Simulation summary

DFT (r2SCAN) predicts that CoGaSn (Pnma) has a B_0 of 96 GPa.
DFT (r2SCAN) gives NaP4N7 (C2/c) a B_0 of 116 GPa.
DFT (r2SCAN) gives Ti2Sn (P63/mmc) a B_0 of 122 GPa.
DFT (r2SCAN) predicts that Y3NiSn2 (Pnma) has a B_0 of 71 GPa.
r²SCAN+U gives Mn5Fe4O12 (P-1) a B_0 of 167 GPa.
r²SCAN+U gives Fe-langasite Sr3Fe3TaSi2O14 a B_0 of 98 GPa.
DFT (r2SCAN) gives Ba4Zr3O10 (I4/mmm) a B_0 of 138 GPa.
r²SCAN+U+rVV10 predicts that Ruddlesden–Popper Sr3Ti2O7 (I4/mmm) has a B_0 of 159 GPa.
DFT (r2SCAN) gives BaB2O4 (barium borate) (R3c) a B_0 of 56 GPa. When it is measured, the bulk modulus is 60.6 GPa (β).
DFT (r2SCAN) gives CsLi2(OH)3 (Cmcm) a B_0 of 26 GPa.
r²SCAN+rVV10 gives Cs3(CO3)F (R-3c) a B_0 of 28 GPa.
r²SCAN+rVV10 gives HfSb2 (hafnium diantimonide) (Immm) (NM calculation) a B_0 of 83 GPa.
r²SCAN+U gives ZnNi2O4 (I41/a) a B_0 of 190 GPa.
DFT (r2SCAN) predicts that TiCr2Ni9 (I4/mmm) has a B_0 of 197 GPa.
DFT (r2SCAN) gives VFe4Co (P3m1) a B_0 of 167 GPa.
DFT-PBEsol predicts that B2 TiBe has a B_0 of 132 GPa.